Computed values

| Compound | Space group | System | Functional | Remark | Result |
|---|---|---|---|---|---|
| neutral S atom interacting with a neutral Re atom in vacuum | - | lowest electronic state found, head-on collision, vs. center-of-mass energy | scalar-relativistic PBE0 | not checked against measurements | apsis of the collision at 300 eV 0.818 Å; apsis of the collision at 1000 eV 0.583 Å; apsis of the collision at 3000 eV 0.4119 Å |
| amorphous InGaZnO4 | - | O atom (bonded to 3 In; 3.61 Å from the defect) at an O vacancy (charge +2; the missing O was bonded to 2 In and 1 Ga; nearest metals Ga at 2.4 Å, In at 2.5 Å, In at 2.5 Å, Ga at 3.0 Å and Zn at 3.1 Å) | HSE06 on r²SCAN geometries | such values missed their lab check; a learned potential made the glass | ¹⁷O C_Q 5.42 MHz |
| amorphous Ga<sub>2</sub>O<sub>3</sub> | - | Ga atom (bonded to 5 O; to 4 O without the defect; 2.48 Å from the defect) at interstitial H (charge -1; as a hydroxyl; nearest metals Ga at 2.0 Å, Ga at 2.5 Å, Ga at 2.5 Å, Ga at 3.1 Å and Ga at 3.7 Å) | HSE06 on r²SCAN geometries | such values missed their lab check; a learned potential made the glass; metals trap two of the electrons, and in HSE06 such forms are almost never as stable as charge +1 | gallium-71 quadrupolar coupling C_Q 21.1 MHz |
| the gas-phase dissociative electron attachment e⁻ + Me2NNH2 → CH3NNH2⁻ + CH3 | - | parent molecule: 1,1-dimethylhydrazine | B2GP-PLYP-D3(BJ)//ωB97X-D3(BJ) | not checked against measurements | 0 K thermochemical threshold energy 2.75 eV |
| thermal ALD of PtSi on Si-terminated PtSi(011) (axes b < a < c) from Pt(MeCp)(CH3)3, then SiCl4, then H2 | - | doses: 10 Pa for 2 s then 100 Pa for 10 s then 100 Pa for 10 s, with 5 s purges | a mean-field microkinetic model on r²SCAN+rVV10//rev-vdW-DF2 (worse than guessing on published processes) | this model missed its lab check; growth from the precursor alone may be false; the model has no sink for the precursor's carbon, so any that stays limits growth; saturation is unsure, as dense layers rebuild the surface; no growth of PtSi, with solid SiC favoured; that may be false, as this functional puts deposition too far uphill | net Pt deposition per ALD cycle at 100 °C 0.00 atoms/nm²; net Si deposition per ALD cycle at 100 °C 0.00 atoms/nm²; net Pt deposition per ALD cycle at 200 °C 0.00 atoms/nm²; net Si deposition per ALD cycle at 200 °C 0.00 atoms/nm² |
| disilicon dinitride oxide (Si<sub>2</sub>ON<sub>2</sub>) | No. 36 | Re-on-Si substitution (Re<sub>Si</sub>), optimal growth conditions for doping, Re at 0 eV and Si at -1.69 eV on a chemical-potential scale where the pure elements are 0 | r²SCAN with HSE06 band edges | an unsure finite-size correction; not checked against measurements | formation energy at the VBM for charge state +3 1.46 eV; formation energy at the VBM for charge state -3 19.76 eV; formation energy at the VBM for charge state -4 26.13 eV |
| single Cl-for-O substitution in an amorphous oxide with cation composition In:Ga:Zn = 2:3:1 | - | site mean, E<sub>F</sub> set to the CBM, μ values = ½E(Cl<sub>2</sub>) and ½E(O<sub>2</sub>) | HISS | a learned potential made the glass; not checked against measurements; some of its traps are shallow in r2SCAN, and may ionise in a larger cell | formation energy in charge state -1 3.13 eV |
| bare Cu(111) surface relative to amorphous HfO<sub>2</sub> with 6.7 OH nm⁻² | - | initial uptake of dichlorobis(cyclopentadienyl)hafnium with no inhibitor, precursor gas at 10 Pa | transition-state theory on optB88-vdW//r²SCAN+rVV10 (no better than guessing on published processes) | r2SCAN+rVV10 missed its lab check on sticking probabilities; first steps on ideal surfaces, not a film's selectivity; one patch of a glass that a learned potential made; the limits are for a further step that takes 1 s or no time; this approach missed its lab check on selectivity; uptake on Cu(111) may be too high | lower limit of log_10[R<sub>uptake</sub>(Cu(111))/R<sub>uptake</sub>(HfO<sub>2</sub>)] at 150 °C -9.2; lower limit of log_10[R<sub>uptake</sub>(Cu(111))/R<sub>uptake</sub>(HfO<sub>2</sub>)] at 250 °C -10.7; lower limit of log_10[R<sub>uptake</sub>(Cu(111))/R<sub>uptake</sub>(HfO<sub>2</sub>)] at 350 °C -9.9; upper bound for the uptake rate on Cu(111) relative to that on HfO<sub>2</sub>, as log10, at 150 °C -2.0; upper bound for the uptake rate on Cu(111) relative to that on HfO<sub>2</sub>, as log10, at 250 °C -2.6; upper bound for the uptake rate on Cu(111) relative to that on HfO<sub>2</sub>, as log10, at 350 °C -2.9 |
| dissociative electron ionisation of an isolated Zr(OH)<sub>3</sub> molecule into Zr(OH)<sub>2</sub>⁺, neutral OH and 2 outgoing electrons | - | - | CCSD(T)//ωB97X-D3(BJ) | not checked against measurements | 0 K thermochemical threshold energy 11.94 eV |
| bare (110)-oriented molybdenum surface | - | ordered monolayer of the alkyne C6H10 (R-C≡CH → RCC* + ½ H2, R = butyl), Γ = 3.58 molecules nm⁻², 1/cell | rev-vdW-DF2 | not checked against measurements | energy of reaction per attached molecule starting from the unfunctionalised substrate and the gas (negative if downhill) -3.75 eV; grafting energy per unit area from the vapour onto the ungrafted surface (negative = favourable) -13.4 eV/nm²; φ (uncoated substrate) 4.86 eV |
| O(2×2)/Ru(0001) surface with hcp-site O at 1/4 ML coverage | - | surface O atom (bonded to 2 Ru, and to Si of the adsorbate; 0.5 Å above the adsorbate-free surface's top heavy atom) beside reacted Si2Cl6 (split into Cl4Si2 (on O and Ru) and 2 × Cl (on Ru)), adsorbed at an areal density of 0.99/nm² | RPBE ΔSCF on r²SCAN+rVV10 geometries | its lab check passed, but had no case like this; other products may be lower | O 1s core-electron binding energy (CEBE) from E<sub>F</sub> on a scale anchored to one measured line 530.53 eV |
| gaseous MoO2(NH2)2 | - | name: diamidodioxomolybdenum | ωB97M-V without VV10//ωB97X-D3(BJ) | - | molecular dipole moment 3.83 D |
| neutral Si atom interacting with a neutral Sn atom in vacuum | - | lowest electronic state found, head-on collision, vs. center-of-mass energy | scalar-relativistic r²SCAN | not checked against measurements | apsis of the collision at 1 eV 1.841 Å; apsis of the collision at 3 eV 1.745 Å; apsis of the collision at 10 eV 1.550 Å; apsis of the collision at 30 eV 1.306 Å; apsis of the collision at 100 eV 1.021 Å; apsis of the collision at 300 eV 0.791 Å |
| amorphous In-Zn-O with In:Zn = 1:1 | - | O atom (bonded to 2 In and 1 Zn; 2.98 Å from the defect) at an O vacancy holding one H (charge +1; as H on metal; the missing O was bonded to 2 In and 1 Zn; nearest metals In at 2.0 Å, Zn at 2.1 Å, In at 2.2 Å, In at 3.1 Å and Zn at 3.7 Å) | LAK on r²SCAN geometries | such values missed their lab check; a learned potential made the glass; the sign means little, as η is near 1 | ¹⁷O C_Q -4.34 MHz |
| SiH<sub>3</sub>CH<sub>2</sub>CHCH<sub>2</sub>(a) → CH<sub>2</sub>CHCH<sub>2</sub>(a) + SiH<sub>3</sub>(a) at the Si-terminated CoSi<sub>2</sub>(111) surface | - | - | r²SCAN+rVV10//rev-vdW-DF2 | the same calculation in rev-vdW-DF2 missed its lab check | activation barrier relative to the adsorbed reactant 1.29 eV; transition-state energy relative to the gas-phase reactant 0.30 eV |
| elementary step CHNH<sub>2</sub>* → NH<sub>2</sub>* + CH* on Al<sub>3</sub>Sc(111) with mixed Al/Sc termination | - | - | RPBE//rev-vdW-DF2 | not checked against measurements | Δ<sub>r</sub>E for separately adsorbed species -0.28 eV |